Computed values

## α-cristobalite SiO2(101) with a surface fluorine density of 4.9 nm⁻², etch step (*O)3SiF + HF(g) + HF(g) → (*O)2SiF2 + *OH + HF(g) (HF breaking the Si-O back bond, with a second HF as the proton's relay), cell area 1.63 nm²
r²SCAN+rVV10 results
equilibrium length of the product's new Si-F bond: 1.58 Å
equilibrium length of the product's new O-H bond: 0.96 Å